First-principles data

Crystal	Case	Functional	Remark	Result
a free-standing (001) film of 8 cation layers cut from polar orthorhombic (Pca21) Hf0.5Zr0.5O2	polar axis c, Hf and Zr in alternate planes, with 1 × (OH⁻ added on the positive face and H⁺ added on the negative face) per 26 Å² cell	LDA on r2SCAN+rVV10 geometries	not checked against measurements; rough, as the bare film leaves this phase	energy change from the bare film (per pair of charges put on the faces, taking up H2O, negative if favorable) -2.347 eV
a free-standing (110) film of 6 cation layers cut from tetragonal (P42/nmc) HfO2	indexed on a 3.6 × 3.6 × 5.2 Å cell, with 2 HF taken up on each face per 26 Å² cell	one-shot HSE06 on r2SCAN+rVV10 orbitals and geometries	not checked against measurements; it may have no barrier to the lower form; the bare film was held to its symmetry; only metastable	energy change from the bare film (per HF taken up, negative if favorable) -2.291 eV